DFT results

When Ca2Si (Fm-3m, cubic) (carriers: holes) is calculated with DFT-HSE06, the HSE06 hole effective mass along the lightest direction is 2.55 mₑ, the HSE06 hole effective mass along the heaviest direction is 2.55 mₑ, the assured HSE06 hole DOS effective mass is 23.95 mₑ, the p-type Fermi surface complexity factor calculated with the HSE06 hybrid functional is 28.7, the assured HSE06 complexity factor for holes is 28.7 and the minimum same-k energy spacing between the topmost valence band and the next near the valence band maximum in HSE06 is 0.00 eV.